Simulation summary

- the reaction AlCpCl* → Al(Cp)* + Cl* on Al-terminated D023-ZrAl3(110): r²SCAN+rVV10//rev-vdW-DF2 (remark: this method puts whole depositions too far uphill) reaction energy with each species adsorbed separately -0.09 eV
- clean bixbyite Y$_{2}$O$_{3}$(111), ligand transfer O* + Hhfac → O-H* + hfac*, which hands hfac to a top Y atom (originally bonded to 5 O), cell area 1.94 nm²: ωB97M-V//r²SCAN+rVV10 (remark: not checked against measurements) energy change from the separated reactants to the product -3.52 eV, reaction energy relative to the separated reactants, surface in its most stable configuration found -3.88 eV
- reaction H2* → 2 H* on Al-terminated θ-CuAl2(001) precovered with 4.8 N(CH3)2 per nm², A = 1.46 nm²: rev-vdW-DF2 (remark: not checked against measurements; the surface itself rearranges; the search may have missed a lower arrangement of the layer) reaction energy with each species adsorbed separately 0.02 eV
- vitreous ZrO$_{2}$, reaction Zr-O + HBr → Zr-Br + H-O of one molecule with one Zr-O bond, 3 typical bonds, averaged: r²SCAN+rVV10 (remark: this method missed its lab check on reaction energies; a learned potential made the glass; the search is unsure in glasses with a metal; many such bonds gave no path; at some sites the attacked bond doesn't fully break; at some sites it includes a lasting rearrangement of the glass) E(product) − E(empty glass) − E(free molecule) 1.83 eV
- step from cyclo[CH(O)CH$_{2}$CH$_{2}$CHCHCH$_{2}$CH$_{2}$CH]* and O* (initial state) to cyclo[CCH(O)CH$_{2}$CH$_{2}$CHCHCH$_{2}$CH$_{2}$]* and OH* (final state) on the Ir(100) facet: RPBE//rev-vdW-DF2 (remark: not checked against measurements) reaction energy with each species adsorbed separately -0.91 eV
- the reaction HfCp(NH)Cl2* → HfCpCl2* + NH* on Hf/N-terminated HfN(100): optB88-vdW//rev-vdW-DF2 (remark: this method puts whole depositions too far uphill) reaction energy with each species adsorbed separately 1.33 eV
- amorphous InGaZnO4, reaction Ga-O + HBr → Ga-Br + H-O of one molecule with one Ga-O bond, at one 1.84 Å bond picked as typical, with the attacked Ga bonded to 4 O, and the leaving O to 2 Ga and 1 Zn at angles of 118° and 122° to the bond: r²SCAN+rVV10 (remark: this method missed its lab check on reaction energies; a learned potential made the glass; other bonds change too; the search is unsure in glasses with a metal; the molecule falls apart with no barrier; the attacked bond doesn't fully break; includes a lasting rearrangement of the glass) E(product) − E(empty glass) − E(free molecule) 1.79 eV
- cyclo[C(CH$_{2}$CH$_{3}$)(SiI)CHCHCHCH](ad) → C2H5C5H4(ad) + SiI(ad) on CoSi$_{2}$(110) (Co/Si termination): RPBE//rev-vdW-DF2 (remark: not checked against measurements) reaction energy with each species adsorbed separately -0.63 eV
- reaction Ni(CO)* → Ni* + CO* on Ni/Si-terminated NiSi(010) (axes b < a < c): RPBE//rev-vdW-DF2 (remark: this method puts whole depositions too far uphill) reaction energy with each species adsorbed separately 0.49 eV
- CH$_{2}$CHCHC* → CHCHCHC* + H* on Pt(111): r²SCAN+rVV10//rev-vdW-DF2 (remark: not checked against measurements) reaction energy with each species adsorbed separately 0.23 eV
- otherwise Cl-terminated Si(001)-(2×1) with rebonded SB steps, reaction Br* + H* → HBr(g) (recombinative desorption) at two neighbouring rebonded atoms at a step's foot (Ge-Br and Ge-H), surface supercell of 4.73 nm²: r²SCAN+rVV10 (remark: not checked against measurements) energy change of reaction, final state = separated products 2.49 eV
- β-Si$_{3}$N$_{4}$(0001) (NH$_{2}$: 6.0 nm⁻², NH: 6.0 nm⁻²), etch step (*N)2SiF2 + HCl(g) + H2O(g) → (*N)SiClF2 + *NH + H2O(g) (HCl breaking the Si-N back bond, with H2O as the proton's relay; once the site has reacted with 1 HF; the site also has a dative bond to *NH2), in-plane cell area of 1.50 nm²: r²SCAN+rVV10 (remark: not checked against measurements; other bonds change too) energy of the separated products relative to the separated reactants for the best site found -1.04 eV
- Ge(100)(2×1)-H, one H atop each dimer atom, etch step Br(g) → Br (on its neighbour Ge), with none of the surface's bonds parted (the first reaction of Br• near the Ge-Ge back bond of (*Ge)GeBr3; once the site has reacted with 2 HBr), cell area 1.28 nm²: rev-vdW-DF2//r²SCAN+rVV10 (remark: not checked against measurements; its electronic state is in doubt; without the halogen atom's spin-orbit coupling) energy change from the separated reactants to the product -1.13 eV
- vitreous TeO$_{2}$, reaction Te-O + NH3 → Te-NH2 + H-O of one molecule with one Te-O bond, search over bonds of this kind, lowest result: PBE0-D3(BJ) on r²SCAN+rVV10 geometries (remark: the same calculation in r2SCAN+rVV10 missed its lab check on reaction energies; a learned potential made the glass) E(product) − E(empty glass) − E(free molecule) -0.21 eV
- the reaction SiH2(CH3)2* → SiH2CH3* + CH3* on Ni(111): rev-vdW-DF2 (remark: not checked against measurements) reaction energy with each species adsorbed separately -1.48 eV
- Ti(C$_{6}$H$_{6}$)$_{2}$* dissociation into Ti(C$_{6}$H$_{6}$)* and C$_{6}$H$_{6}$* on the N/Ti-terminated TiN(100) surface: r²SCAN+rVV10//rev-vdW-DF2 (remark: this method puts whole depositions too far uphill) reaction energy with each species adsorbed separately 0.23 eV